Computed values

[TASK] V_O + 2H defect close to the a-SiO2/1L-MoS2 interface, z = 1.8 Å into amorphous SiO2, with z = 0 at interface 1 (remark: one site in one model; one charge is only metastable; the passivant doesn't stay bonded at the defect; the same calculation in HSE06 missed its lab check): energy separation from the monolayer MoS2 VBM up to the (+2/0) transition level = -1.90 eV
[r2SCAN+rVV10] interstitial H near the interface of amorphous Al2O3 on monolayer MoS2, 6.5 Å into the amorphous Al2O3 from interface 1, bonded to 1 O at charge +1, bonded to 2 Al at charge -1 (remark: one site in one model; one charge is only metastable; its depth differs with its charge; the same calculation in HSE06 missed its lab check): energy separation from the monolayer MoS2 VBM up to the (+1/-1) transition level = 1.86 eV